Calculated properties

* amorphous InGaZnO4 of low density (5.53 g/cm³), O atom (bonded to 1 In, 2 Ga and 2 Zn; to 2 Ga and 3 Zn without the defect; 3.49 Å from the defect) at interstitial H (charge -1; as H on metal; nearest metals Zn at 1.6 Å, Ga at 2.0 Å, Zn at 3.0 Å, Zn at 3.1 Å and In at 3.2 Å): r2SCAN (remark: such values missed their lab check; a learned potential made the glass; usually not the lowest form at this charge) quadrupole coupling C_Q of ¹⁷O 1.31 MHz, field-gradient asymmetry η 0.72
* one K atom on a perfect, vacancy-free 1T-PtSe2 ML sheet (freestanding): RPBE on r2SCAN+rVV10 geometries (remark: the same calculation in r2SCAN+rVV10 missed its lab check; may not be converged) energy relative to the free atom (at the transition state for passing through) 2.88 eV
* rutile TiO2/SiO2 (101) superlattice, 2 cation planes alternating with 2, zero external stress, symmetry P21/c, a, b, c directions of undistorted rutile: PBEsol on r2SCAN+rVV10 geometries (remark: this method missed its lab check) optical permittivity along a 5.27, optical permittivity along b 5.47, optical permittivity along c 5.82
* sinoite (disilicon dinitride oxide), point defect Mn_Si, lowest-energy configuration for each charge state: r2SCAN (remark: the supercell may bias an open shell's anisotropy; not checked against measurements) slope of the formation energy with tensile biaxial strain in the (001) plane (charge 0) -72 meV/%, slope of the formation energy with tensile strain under uniaxial stress along [100] (charge 0) -54 meV/%
* amorphous Ga-Zn mixed oxide with a molar Ga-to-Zn ratio of 5:1, O atom (bonded to 2 Ga and 2 Zn; 3.01 Å from the defect) at interstitial H (charge +1; as a hydroxyl; nearest metals Zn at 2.4 Å, Ga at 2.6 Å, Ga at 2.6 Å, Zn at 2.8 Å and Zn at 2.8 Å): HSE06 on r2SCAN geometries (remark: such values missed their lab check; a learned potential made the glass) quadrupole coupling C_Q of ¹⁷O -2.66 MHz
* MgO (Fm-3m), interstitial Ag: G₀W₀@r2SCAN + r2SCAN relaxation energies (remark: a lower state may be missing; less sure for a partly filled d or f shell; an unsure finite-size correction; the carriers may be the host's own; a charge may not be stable; the host's gap may be too narrow; not converged with the cell's size; not checked against measurements) transition level above valence band (+3/+2) 0.67 eV
* gas-phase reaction Zr(OiPr)4 + HF → ZrF(OiPr)3 + iPrOH: ωB97M(2)//PBE0-D3(BJ) (remark: not checked against measurements) reaction enthalpy at 298 K -44.8 kJ/mol
* wurtzite-structure AlN with 8.33% of its cation sites occupied by Y, stress-free, Al44Y4N48 SQS supercell, one configuration: HSE06 (remark: not checked against measurements) lattice constant a 3.168 Å, lattice constant c 5.014 Å